With PBEsol, we obtain for a neutral Sn vacancy (V_{Sn}) (next to 1 S and 5 Se) in a sheet of Sn3S2Se4 (periodic cell with 27 atoms) a distance between the outermost atomic planes of 3.496 Å, a mean outward NN displacement Δr around the defect of -0.416 Å and a displacement d_max of the most displaced host atom of 2.290 Å.